DFT results

crystal & space group & method & remark & energy of mixing from CsPbCl3 and CsPbI3 in the Pm-3m structure [meV/atom] \\
\hline
CsPbI2Cl & P4/mmm & r²SCAN & doubtful: the cell and its end members may not have kept one structure & 6.120 \\
CsPbICl2 & P4/mmm & PBE+D3(BJ) & doubtful: the cell and its end members may not have kept one structure & 15.03 \\